Calculated properties

Calculations on Hf at the In position adjacent to an O interstitial in cubic In2O3 (charge 0, spin 1/2, on the In site with 6 O at a mean 2.19 Å, about C1 symmetry, nucleus: In with 6 O at 2.09 to 2.22 Å, 3.8 Å from the atom with the most spin) with r2SCAN on HSE06 geometries (remark: this charge is never the stable one; the isotropic part lacks core polarization) yield an isotropic ¹¹⁵In hyperfine coupling a of -47.0 MHz and an axial ¹¹⁵In hyperfine coupling b (A∥ = a + 2b) of 2.81 MHz.